MoSTe in Imm2, sheet, 2 layers by r2SCAN+rVV10 -> cleaving energy 0.3 J/m^2